DFT results

We ran DFT (LDA) on CsLiZnO2 (I-4m2) and found that its bulk modulus B0 is 68 GPa.

When Mo4Nb2Ta (R3m) is calculated with HSEsol, the theoretical band gap is 0.00 eV.